DFT results

| Formula | Space group | Theory | Remark | Highest optical phonon frequency at Γ [cm^-1] |
|---|---|---|---|---|
| HgTe5Zn4 | I-4m2, no. 119 | Stillinger-Weber (force field) | without LO-TO splitting | 276 |